First-principles data

- gas-phase dissociative electron attachment e⁻ + GeH2Et → GeH2 + C2H5⁻: ωB97M-V//ωB97X-D3(BJ) (remark: not checked against measurements) thermodynamic threshold (T = 0 K) 2.17 eV
- gas-phase dissociative electron attachment e⁻ + HfF(NMe2) → Hf(NMe2) + F⁻: r2SCAN-D4//ωB97X-D3(BJ) (remark: not checked against measurements) thermodynamic threshold (T = 0 K) 3.44 eV
- dissociative attachment process e + SiOI → I⁻ + SiO in the gas phase: ωB97M-V//ωB97X-D3(BJ) (remark: not checked against measurements) thermodynamic threshold (T = 0 K) -2.57 eV
- gas-phase dissociative ionization e⁻ + InEtCl → InEt + Cl⁺ + 2 e⁻: ωB97M-V//ωB97X-D3(BJ) (remark: not checked against measurements) thermodynamic threshold (T = 0 K) 15.89 eV
- gas-phase ion-pair formation e⁻ + Te(iPr)Cl → TeCl⁻ + iPr⁺ + e⁻: PBE0-D3(BJ)//ωB97X-D3(BJ) (remark: not checked against measurements) thermodynamic threshold (T = 0 K) 7.16 eV
- the gas-phase dissociative ionization e⁻ + Lu(OH)3 → Lu(OH)2 + OH⁺ + 2 e⁻: r2SCAN-D4//ωB97X-D3(BJ) (remark: not checked against measurements) thermodynamic threshold (T = 0 K) 18.02 eV
- gas-phase dissociative electron attachment e⁻ + CH2tBu → Me2C=CH2 + CH3⁻, parent molecule: neopentyl radical: CCSD(T)//ωB97X-D3(BJ) (remark: not checked against measurements) thermodynamic threshold (T = 0 K) 0.78 eV
- the gas-phase ion-pair formation e⁻ + TiH(NHMe)3 → TiH(NHMe)2⁻ + NHMe⁺ (rearranged) + e⁻: PBE0-D3(BJ)//ωB97X-D3(BJ) (remark: not checked against measurements) thermodynamic threshold (T = 0 K) 9.37 eV
- gas-phase electron-impact dissociative ionization Pt(C₂H₄)(CO)₃ + e⁻ → CO⁺ + Pt(C₂H₄)(CO)₂ + 2e⁻: B2GP-PLYP-D3(BJ)//ωB97X-D3(BJ) (remark: not checked against measurements) thermodynamic threshold (T = 0 K) 14.32 eV
- gas-phase electron-impact dissociative ionization Sc(NH₂)₃ + e⁻ → NH₂⁺ + Sc(NH₂)₂ + 2e⁻: PBE0-D3(BJ)//ωB97X-D3(BJ) (remark: not checked against measurements) thermodynamic threshold (T = 0 K) 15.32 eV
- the gas-phase dissociative electron attachment e⁻ + NH2OH → NH2⁻ + OH, parent molecule: hydroxylamine: ωB97M-V//ωB97X-D3(BJ) (remark: not checked against measurements) thermodynamic threshold (T = 0 K) 2.01 eV
- gas-phase ion-pair formation e⁻ + Mo(PMe3) → Mo⁻ + PMe3⁺ + e⁻: CCSD(T)//ωB97X-D3(BJ) (remark: not checked against measurements; a ground state's spin is unsure) thermodynamic threshold (T = 0 K) 7.57 eV
- ion-pair dissociation of gaseous In(O₂CH) into In⁺ and O₂CH⁻ by electron impact: B2GP-PLYP-D3(BJ)//ωB97X-D3(BJ) (remark: not checked against measurements) thermodynamic threshold (T = 0 K) 6.78 eV
- gas-phase dissociative electron attachment e⁻ + GeCl3(acac) → GeCl2(acac)⁻ (rearranged) + Cl, acac: acetylacetonato: r2SCAN-D4//ωB97X-D3(BJ) (remark: not checked against measurements) thermodynamic threshold (T = 0 K) 0.18 eV
- reaction B(OH)(g) + e⁻ → B⁻(g) + OH(g): CCSD(T)//ωB97X-D3(BJ) (remark: not checked against measurements) thermodynamic threshold (T = 0 K) 6.43 eV
- gas-phase electron-impact dissociative ionization e + PtCl₂(CO)₂ → PtCl₂(CO)⁺ + CO + 2e: PBE0-D3(BJ)//ωB97X-D3(BJ) (remark: not checked against measurements) thermodynamic threshold (T = 0 K) 11.62 eV
- the gas-phase dissociative electron attachment e⁻ + GaMe(NMe2) → Ga(NMe2) + CH3⁻: r2SCAN-D4//ωB97X-D3(BJ) (remark: not checked against measurements) thermodynamic threshold (T = 0 K) 1.23 eV
- gas-phase dissociative ionization e⁻ + GeCl3(NEt2) → GeCl3 + NEt2⁺ (rearranged) + 2 e⁻: r2SCAN-D4//ωB97X-D3(BJ) (remark: not checked against measurements) thermodynamic threshold (T = 0 K) 7.97 eV
- the gas-phase dissociative electron attachment e⁻ + Zn(tBu) → Zn + tBu⁻: ωB97M-V//ωB97X-D3(BJ) (remark: not checked against measurements) thermodynamic threshold (T = 0 K) 0.34 eV
- gas-phase dissociative electron attachment e⁻ + GeH2Ph → GeH2 + Ph⁻: CCSD(T)//ωB97X-D3(BJ) (remark: not checked against measurements) thermodynamic threshold (T = 0 K) 1.56 eV
- gas-phase ion-pair formation e⁻ + AlMe2(SiH3) → AlMe2⁺ + SiH3⁻ + e⁻: r2SCAN-D4//ωB97X-D3(BJ) (remark: not checked against measurements) thermodynamic threshold (T = 0 K) 7.79 eV
- electron-impact ion-pair formation from gas-phase RhF(CO)₂ giving Rh(CO)₂⁺ and F⁻: B2GP-PLYP-D3(BJ)//ωB97X-D3(BJ) (remark: not checked against measurements; a ground state's spin is unsure) thermodynamic threshold (T = 0 K) 8.96 eV
- dissociative attachment process e + AlFCl → F⁻ + AlCl in the gas phase: r2SCAN-D4//ωB97X-D3(BJ) (remark: not checked against measurements) thermodynamic threshold (T = 0 K) 1.62 eV
- the gas-phase ion-pair formation e⁻ + MoO(NH2)2 → MoO(NH2)⁺ + NH2⁻ + e⁻: CCSD(T)//ωB97X-D3(BJ) (remark: not checked against measurements; some of this molecule's thresholds have a large triples correction; a ground state's spin is unsure) thermodynamic threshold (T = 0 K) 10.67 eV